| formula | space group | system | functional | result |
|---|---|---|---|---|
| HfNAt | - | P substituting for N in a sheet, 1 in 8 | r²SCAN | calculated widest band gap in the vicinity of the Fermi level 1.304 eV; calculated ε(lowest unoccupied) − ε(highest occupied) 1.304 eV |
| Mg3Cd3Se2Te4 | P3m1, no. 156 | In_Cd defect (site 1 of 3), 1 in 9 | r2SCANh | calculated widest band gap in the vicinity of the Fermi level 1.159 eV; calculated ε(lowest unoccupied) − ε(highest occupied) 0.000 eV |
| RbTaSBr4 | C2, no. 5 | Br_S^{0} defect, 28-atom cell | HSE06+D3(BJ) | calculated widest band gap in the vicinity of the Fermi level 1.596 eV; calculated ε(lowest unoccupied) − ε(highest occupied) 1.037 eV; total spin moment m_s of the cell 1 μ_B; maximum local spin moment 0.486 μ_B |
| GaAl4P2As3 | I-4m2, no. 119 | - | M06-SX | calculated widest band gap in the vicinity of the Fermi level 2.346 eV; calculated ε(lowest unoccupied) − ε(highest occupied) 2.346 eV |